2×1-reconstructed (100) face of silicon with one hydrogen atom chemisorbed on every dimer atom, band of the twist of CH2 bonded to C and N (3 modes per cell) at the reacting site after the step Si-H* + Hf(NEtMe)4 → Si-Hf(NEtMe)3* + HNEtMe, cell area 1.2 nm² / rev-vdW-DF2 (remark: not checked against measurements; the product may have lower forms) / surface-normal component of the infrared intensity per cell: 2.9 km/mol
SiO2(101) (α-cristobalite, 4.9 single silanols/nm²), band of the Si-O stretch of OH bonded to Hf and Si (mixed with the motion of the slab's own bonds; one mode per cell) at the reacting site after the step O-HfCl3* + N2H4 → O-HfCl2(NHNH2)* + HCl (earlier: HfCl4 binds at O-H and loses Cl as HCl), cell area 1.6 nm² / PBEsol (remark: not checked against measurements; the product may have lower forms) / surface-normal component of the infrared intensity per cell: 61 km/mol
(110)-oriented germanium with hydrogen surface termination outside the reaction site, band of the Ge-H stretch of GeH bonded to three Ge (2 modes per cell) at the reacting site after the step SiH2Cl2(g) → SiHCl2* + H* (at two bonded surface atoms (bare Ge and bare Ge)), cell area 1.4 nm² / rev-vdW-DF2 (remark: not checked against measurements; the product may have lower forms) / surface-normal component of the infrared intensity per cell: 18 km/mol
β-Si3N4(0001) surface terminated with 6.0 NH2 and 6.0 NH per nm², band of the antisymmetric Si-N stretch of NH bonded to two Si (one mode per cell) at the reacting site after the step N-H* + Si(nPr)Cl3 → N-Si(nPr)Cl2* + HCl, cell area 1.5 nm² / rev-vdW-DF2 (remark: not checked against measurements; the product may have lower forms) / surface-normal component of the infrared intensity per cell: 94 km/mol
NH2/H-terminated AlN(10-10) (one NH2 on each surface Al, one H on each surface N), band of the rock of CH3 bonded to C (mixed with the rock of CH2 bonded to C and N; the 3rd highest in wavenumber of 3 such; 2 modes per cell) at the reacting site after the step N-H* + Hf(NEtMe)4 → N-Hf(NEtMe)3* + HNEtMe, cell area 0.9 nm² / PBEsol (remark: not checked against measurements; the product may have lower forms; rough, from few k-points) / sum of the two in-plane components of the infrared intensity per cell: 9.8 km/mol
hydroxylated monoclinic HfO2(-111), with 2.3 terminal OH and 2.3 bridging OH per nm², band of the O-H stretch of OH bonded to two Hf (one mode per cell) at the reacting site after the step O-H* + HfCl4 → O-HfCl3* + HCl, 1.3 nm² cell / PBEsol (remark: not checked against measurements; the product may have lower forms) / surface-normal component of the infrared intensity per cell: 0.3 km/mol
a-Al2O3 (7.2 OH/nm²), band of the O-H stretch of hydrogen-bonded OH bonded to two Al (one mode per cell), cell area 1.1 nm² / PBEsol (remark: not checked against measurements; one small patch, and a learned potential made the glass) / surface-normal component of the infrared intensity per cell: 68 km/mol